Compound & Space group & Case & Functional & Remark & Result \\
\hline
In4GaAlSb6 & No. 6 & point defect V(In)^{×} (site 4 of 4), relative to the pure elements, supercell of 24 atoms & GGA-PBE & doubtful & E_f 2.2 eV \\
VMnB2(010) surface & No. 38 & 4.5 Å thick layer & DFT-LDA & doubtful: it includes the strain energy of another functional's geometry & surface formation energy 4.4 J/m2 \\
TiBrCl & P4/nmm & (100) surface, 11.0 Å film & vdW-DF-C09 & - & magnetization M 0.7 μ_B/atom \\
hcp yttrium(11-20) surface & No. 194 & 7.2 Å thick layer & GGA-PBEsol & - & surface formation energy 1.1 J/m2 \\
body-centered cubic molybdenum(110) surface & - & 6.6 Å thick layer & optB88-vdW & - & mean density of states in a window of roughly ±0.2 eV centred on EF 0.999 states/eV per atom \\
scheelite strontium tungstate & - & point defect Ta(W), substitution level 1/4 & GGA-PBEsol & doubtful: it relaxed to a cell whose proportions differ from the given one's by over 8% & net magnetic moment of the simulation cell (spin only) 1 μ_B; largest on-site spin moment 0.153 μ_B \\
Pb3C2Ge & No. 156 & point defect V(Ge)^{×}, 24 atoms per supercell & GGA-PBE & - & mean density of states in a window of roughly ±0.4 eV centred on EF 0.283 states/eV per atom \\
CoNi2Fe & No. 123 & - & GGA-PBE & - & magnetization M 1.4 μ_B/atom \\